Simulation summary

the reaction acac* + CH3OH* → Hacac* + CH3O* on Ir(211), Hacac: acetylacetone (enol), acac: acetylacetonate
functional: r2SCAN+rVV10//rev-vdW-DF2
remark: the same calculation in rev-vdW-DF2 missed its lab check
transition-state energy relative to the separately adsorbed reactants: 0.65 eV

reaction CH2NCH* + O* → CH2NC* + OH* on the Cu(111) surface
functional: RPBE//rev-vdW-DF2
transition-state energy relative to the separately adsorbed reactants: 0.68 eV